Compound, Symmetry, Functional, Remark, top zone-centre optical mode [cm-1]
olivine-type Mg2SiS4, Pnma, DFT (r2SCAN), without LO-TO splitting, 565
sodium azide, I4/mcm, DFT-PBEsol, without LO-TO splitting, 2115
Ca2CdAs2, Cmc21, DFT (r2SCAN), without LO-TO splitting, 242
Zr2VO9P, Aem2, DFT-PBEsol, without LO-TO splitting, 1197
CaSrNF, R3m, r²SCAN+rVV10, without LO-TO splitting, 462
Ga2LiKCs4F12, R-3m, DFT (r2SCAN), without LO-TO splitting, 567
Mo4WTe4Se6, Cm, DFT-PBEsol, without LO-TO splitting, 337
LuPaO4, I41/amd, DFT (r2SCAN), without LO-TO splitting, 674
Ca3CoC3N3, P63/m, DFT (r2SCAN), without LO-TO splitting, 1799
P2O5, Fdd2, hybrid DFT (HSE06), without LO-TO splitting, 1387
TaTiAlO6, P312, DFT (r2SCAN), without LO-TO splitting, 832
Pb2OS, P21/m, r²SCAN+rVV10, without LO-TO splitting, 378